Computed values

| Formula | System | Method | Remark | Highest occupied state relative to that of the ferroelectric Pca2_1 phase (anion alignment) [eV] | ΔE$_{CBM}$ vs polar Pca21 phase (anion alignment) [eV] |
|---|---|---|---|---|---|
| (Al, W) co-doped monoclinic HfO$_2$ (P21/c) with 12.5% Al and 6.25% W on the cation sites | stress-free, one quasi-random Hf26Al4W2O64 cell | HSE06 on r2SCAN+rVV10 geometries | not checked against measurements | 0.09 | 0.26 |